DFT results

Ru diffusion in bulk Ir by r2SCAN (remark: this method missed its lab check) => energy of the substitutional Ru above the most stable state of Ru there 0.00 eV